At the DFT (r2SCAN) level, the (001) surface of Rh2Sn [Pnma] (4.0 Å film) shows a density of states within about 0.2 eV of the Fermi level of 1.313 states/eV per atom.
At the DFT (r2SCAN) level, MoPd<sub>5</sub> (010) [No. 65] (11.6-Å-thick slab) shows a mean distance to the nearest neighbour of 2.689 Å, a distance between the film's outermost nuclei of 9.522 Å and a shortest distance between two atoms of 2.678 Å.
According to DFT (PBEsol), LaSc<sub>3</sub>Al<sub>4</sub>O<sub>12</sub> [No. 229] has a mean electron effective mass of 0.65 electron masses.
According to hybrid DFT (HSE06), Sr<sub>2</sub>Mn<sub>2</sub>SnO<sub>8</sub> (110) [No. 12] (10.4-Å-thick slab) has a net magnetic moment of 0.46 μB per atom.
According to hybrid DFT (HSE06), ZnIr<sub>2</sub>Sn<sub>2</sub> (10-10) [No. 164] (11.3-Å-thick slab) has a density of states within about 0.2 eV of the Fermi level of 0.346 states/eV per atom.
At the hybrid DFT (HSE06) level, BeZn<sub>2</sub>S<sub>3</sub> (010) [No. 44] (16.5-Å-thick slab) shows an ionization potential of 6.64 eV.
According to MS0, WGe<sub>2</sub> [No. 180] has a density of states within about 0.4 eV of the Fermi level of 0.290 states/eV per atom.
At the DFT (PBEsol) level, Rh<sub>7</sub>Pt<sub>2</sub> [No. 162] shows a formation energy of -0.01 eV per atom.
According to DFT (PBEsol), CsKZnSn [No. 40] has a transverse speed of sound in a polycrystal of 1.195 km/s and an elastic Debye temperature of 118.1 K.
According to DFT (r2SCAN), Sb substituting for Cu in CuMoO4-III [P-1] (1 in 4) (remark: not the ground state) has a lattice constant a of 4.666 Å, a lattice constant b of 4.947 Å, a lattice constant c of 5.729 Å, a mean distance from the doped site to its 4 nearest neighbours of 1.976 Å and a change in volume per atom of -0.904 %.
According to r2SCAN+rVV10, a Co-for-Zn substitution (Co<sub>Zn</sub>) in gahnite (ZnAl<sub>2</sub>O<sub>4</sub>) (1 in every 4 substituted) has a substitution energy of 1.26 eV.
At the optPBE-vdW level, CoNi2Zn [P4/mmm] (remark: doubtful: it includes the strain energy of another functional's geometry) shows a formation energy of -0.08 eV per atom.
According to DFT (r2SCAN), H<sub>4</sub>Mn<sub>2</sub>P<sub>2</sub>SO<sub>9</sub> [No. 1] (intermediate pair) (remark: not the ground state; doubtful: it includes the strain energy of another functional's geometry) has an interaction energy of the pair (negative for attraction) of 0.202 eV.
According to DFT (r2SCAN), a neutral Si monovacancy (V<sub>Si</sub>) (next to 1 Ge, 2 Si and 1 Sn) in ordered Si<sub>0.5</sub>Ge<sub>0.125</sub>Sn<sub>0.375</sub> [No. 35] (32-atom supercell, referenced to the pure elements) has a formation energy of 1.45 eV.
At the hybrid DFT (HSE06) level, a neutral N-on-Al antisite (N<sub>Al</sub>) in Hf<sub>2</sub>AlN MAX phase [No. 194] (32-atom host supercell) shows a density of states within about 0.4 eV of the Fermi level of 0.289 states/eV per atom.
According to SCAN+rVV10, TaTi<sub>3</sub>Ru<sub>2</sub>Rh<sub>2</sub>Co<sub>4</sub>Al<sub>4</sub> [No. 42] (remark: doubtful: it includes the strain energy of another functional's geometry) has an energy of mixing from Ti2RuRhCo2Al2 and Ta2RuRhCo2Al2 in the P-4m2 structure of 54.91 meV/atom.
At the N12-SX level, PtGeS (100) [No. 29] (5.9-Å-thick slab) shows a calculated smallest direct gap of 2.177 eV.
At the HSE12 level, ordered FrBr<sub>0.4</sub>I<sub>0.6</sub> (110) [No. 12] (10.1-Å-thick slab) shows a calculated smallest direct gap of 4.546 eV.
Measurements on undoped Mg3N2 (anti-bixbyite, Ia-3) find a band gap of 2.8 eV. According to M08-SO, Na substituting for Mg in Mg3N2 [Ia-3] (1 in 24) (remark: doubtful) has a calculated widest gap near the Fermi level of 3.181 eV.
At the DFT (r2SCAN) level, Ga substituting for Al (next to 3 Ag, 6 Al and 3 Co) in Co2AgAl2 [R3m] (1 in 14) (remark: doubtful: the cells may be in different spin or electronic states, so their differences needn't come from the stated change) shows a density of states within about 0.4 eV of the Fermi level of 0.537 states/eV per atom, a spin polarisation near the Fermi level of -38.40 % and a net spin moment of the cell of 20.51 μB.
At the hybrid DFT (HSE06) level, a neutral Sb monovacancy (V<sub>Sb</sub>) (next to 1 Al, 2 Ga and 1 In) in InGa<sub>4</sub>AlSb<sub>6</sub> [No. 3] (24-atom host supercell) shows a calculated gap between filled and empty levels of 0.000 eV.
According to DFT (r2SCAN), a neutral O monovacancy (V<sub>O</sub>) (site 2 of 4) in AgSO<sub>4</sub> [No. 2] (36-atom host supercell) has a mean outward shift of the defect site's first shell of neighbours of -0.376 Å and a largest shift of a host atom of 1.395 Å.
According to hybrid DFT (HSE06), a Ga-for-Si substitution (Ga<sub>Si</sub>) (site 9 of 10) in Sn<sub>3</sub>GeSi<sub>10</sub> [No. 8] (1 in every 50 substituted) has a density of states within about 0.4 eV of the Fermi level of 0.041 states/eV per atom.
According to EAM (force field), Zr<sub>5</sub>Ta<sub>3</sub>Co<sub>2</sub>Ni<sub>2</sub> [No. 8] has a transverse speed of sound in a polycrystal of 2.271 km/s and an elastic Debye temperature of 295.4 K.
At the DFT (PBEsol) level, Mg<sub>4</sub>RhCu [No. 97] shows a bulk modulus of 67 GPa.
At the DFT (PBEsol) level, the (101) surface of Ti3Sb [I4/mcm] (9.3 Å film) shows a surface energy of 1.66 J/m².
According to DFT (PBEsol), TaCo<sub>6</sub>Si<sub>6</sub> [No. 191] has a bulk modulus of 236 GPa.
In the lab, WB2 (hexagonal) shows a density of 12.75 g/cm³. According to DFT (r2SCAN), WB<sub>2</sub> [No. 166] has a lattice constant a of 2.928 Å, a lattice constant c of 11.56 Å, a density of 11.92 g/cm³, a mean distance to the nearest neighbour of 1.955 Å and a shortest distance between two atoms of 1.808 Å.
At the DFT (PBEsol) level, a (11-20) film of Co2NiSi3 (about 8 Å thick ({110} on the underlying cubic axes), with Pd for the outermost Co) shows a calculated band gap of 0.00 eV.
At the hybrid DFT (HSE06) level, CaScZnGa (110) [No. 216] (7.3-Å-thick slab) (remark: doubtful: it includes the strain energy of another functional's geometry) shows a surface energy of 0.95 J/m².
At the hybrid DFT (HSE06) level, the (100) surface of LaZnAl [Imm2] (4.6 Å film) shows a calculated band gap of 0.00 eV.
At the rev-vdW-DF2 level, ZrAu<sub>3</sub> [No. 59] shows a density of states within about 0.2 eV of the Fermi level of 0.498 states/eV per atom.